Crystal; Space group; Case; Method; Remark; Result
SiC; P63mc; cleavage on the (01-12) plane, 4H polytype, a corrugated cut whose sides interlock by 0.10 Å, with C outermost on one side and Si on the other; DFT (r2SCAN); not checked against measurements; "ideal cleavage strength (rigid separation) 70.8 GPa; displacement jump at peak traction 0.65 angstrom"
AlSb; F-43m; cleavage on the (111) plane, cut between atomic planes 2.67 Å apart, with Al outermost on one side and Sb on the other; r2SCAN+rVV10 on r2SCAN geometries; not checked against measurements; σ_max of the rigid traction–separation curve (estimated at the r²SCAN peak position) 13.6 GPa
SrTiO3; Pm-3m; cleavage fracture on (111) planes, ideal cubic perovskite, cut sharing one atomic plane between the two sides, terminations O and SrO; DFT (r2SCAN); "not checked against measurements; in r2SCAN the structure is unstable, or nearly so, even before it's strained; this cut was chosen for its relaxed work, and a flat one may break fewer bonds"; "ideal cleavage strength (rigid separation) 35.2 GPa; displacement jump at peak traction 0.6 angstrom"
AlN; F-43m; cleavage fracture on (100) planes, split across an interplanar gap of 1.09 Å, exposing nitrogen on one face and aluminum on the opposite face; DFT (r2SCAN); not checked against measurements; "ideal cleavage strength (rigid separation) 91.8 GPa; displacement jump at peak traction 0.66 angstrom"